Calculated properties

Task: estimate the ωB97M-V//r2SCAN+rVV10 result for the etch step (*Si)2SiCl2 + HCl(g) → (*Si)SiCl3 + *SiH (HCl breaking the Si-Si back bond; once the site has reacted with 1 HCl) on Si(100)-(2×1), with one H on each dimer atom (1.18 nm² cell) (remark: r2SCAN+rVV10 missed its lab check on barriers; a higher saddle may lie on the way; a lower path may exist; other bonds change too).
Answer: energy barrier from the adsorbed state 1.99 eV, transition state energy with respect to the separated reactants 1.83 eV and energy barrier of the back reaction from an intermediate 1.57 eV

Task: estimate the r2SCAN+rVV10 result for the reaction O-H* + benzaldehyde → O-(benzaldehyde·H)* on methylated amorphous SiO2 (a model of SiOCH), with 2.8 Si-CH3 and 1.4 OH per nm² (1.45 nm² cell) (remark: this method missed its lab check on barriers; a lower, reacted state exists; one patch of a glass that a learned potential made; the slab may have a lower form).
Answer: reaction barrier from the adsorbed state 1.57 eV